Q: What does r²SCAN give for titanium monosilicide deposited on indium arsenide (001)?
A: The interface energy per unit area is 0.772 J m⁻².